r2SCAN+rVV10 run on adsorbate-free Ag(111), Cl atom (in Cl3Ti; bonded to Ti; one of 3 alike) of the adsorbed product of the step TiCl4 → TiCl3* + Cl*, adsorbed at a surface density of 0.87 × 10¹⁴ per cm² (remark: the product may have lower forms) finished: interatomic distance between bonded Cl and Ti atoms = 2.21 angstrom, height z (z = 0 at the top heavy atom of the adsorbate-free surface) = 3.0 angstrom